Simulation summary

An O atom (bonded to 3 In; 2.97 Å from the defect) at an O vacancy holding one H (charge -1; as H on metal; the missing O was bonded to 2 In, 1 Ga and 1 Zn; nearest metals In at 1.7 Å, Zn at 2.2 Å, Ga at 2.3 Å, In at 3.1 Å and Ga at 3.4 Å) in amorphous phase of In-Ga-Zn-O with 2:3:1 cation stoichiometry was studied in DFT-r2SCAN (remark: such values missed their lab check; a learned potential made the glass; it may ionize in a larger cell; metals trap two of the electrons, and in HSE06 such forms are almost never as stable as charge +1), where its ¹⁷O quadrupolar coupling constant C_Q equals 4.63 MHz and its EFG asymmetry parameter η equals 0.26.
An O atom (bonded to 3 In at 2.01 to 2.14 Å) in In$_2$O$_3$ in the amorphous phase (defect-free, quenched sample 5) was studied in DFT-r2SCAN (remark: such values missed their lab check; a learned potential made the glass), where its ¹⁷O quadrupolar coupling constant C_Q equals 4.48 MHz and its EFG asymmetry parameter η equals 0.57.
Within HSE06 on r2SCAN geometries, an O atom (of a hydroxyl; neighbours In at 2.17 Å (which has 6 O), In at 2.20 Å (6 O), In at 2.44 Å (6 O); H at 1.020 Å; 1.02 Å from the defect) at interstitial H (charge +1; as a hydroxyl; nearest metals In at 2.5 Å, In at 2.6 Å, In at 2.8 Å, Ga at 2.8 Å and In at 3.1 Å) in amorphous In-Ga mixed oxide with a molar In-to-Ga ratio of 2:1 (remark: such values missed their lab check; a learned potential made the glass) is found to have a ¹⁷O quadrupolar coupling constant C_Q of -3.18 MHz and an EFG asymmetry parameter η of 0.44.
Within DFT-r2SCAN, an O atom (bonded to 2 In and 1 Ga at 1.84 to 2.21 Å) in amorphous phase of In-Ga-Zn-O with 1:4:1 cation stoichiometry (defect-free, quenched sample 6) (remark: such values missed their lab check; a learned potential made the glass) is found to have a ¹⁷O quadrupolar coupling constant C_Q of 4.75 MHz and an EFG asymmetry parameter η of 0.74.
An O atom (bonded to 3 In at 2.01 to 2.22 Å) in amorphous In-Ga mixed oxide with a molar In-to-Ga ratio of 1:1 (defect-free, quenched sample 7) was studied in HSE06 on r2SCAN geometries (remark: such values missed their lab check; a learned potential made the glass), where its ¹⁷O quadrupolar coupling constant C_Q equals 4.37 MHz.
An O atom (bonded to 2 In and 2 Zn at 1.92 to 2.10 Å) in amorphous In-Zn mixed oxide with a molar In-to-Zn ratio of 1:3 (defect-free, quenched sample 5) was studied in HSE06 on r2SCAN geometries (remark: such values missed their lab check; a learned potential made the glass), where its ¹⁷O quadrupolar coupling constant C_Q equals 2.03 MHz.
Within LAK on r2SCAN geometries, an O atom (bonded to 3 Ga; 2.70 Å from the defect) at interstitial H (charge -1; as H on metal; nearest metals Ga at 1.5 Å, Ga at 2.6 Å, Ga at 2.6 Å, Ga at 2.7 Å and Ga at 3.4 Å) in amorphous Ga2O3 (remark: such values missed their lab check; a learned potential made the glass; usually not the lowest form at this charge) is found to have a ¹⁷O quadrupolar coupling constant C_Q of 3.73 MHz.
An O atom (bonded to 2 Ga and 2 Zn; 3.50 Å from the defect) at interstitial H (charge -1; as a hydroxyl; nearest metals Zn at 2.3 Å, Zn at 2.5 Å, Zn at 2.5 Å, Zn at 2.6 Å and Ga at 2.9 Å) in amorphous phase of In-Ga-Zn-O with 1:1:4 cation stoichiometry was studied in LAK on r2SCAN geometries (remark: such values missed their lab check; a learned potential made the glass; it may ionize in a larger cell; metals trap two of the electrons, and in HSE06 such forms are almost never as stable as charge +1; includes a lasting rearrangement of the glass), where its ¹⁷O quadrupolar coupling constant C_Q equals -2.75 MHz.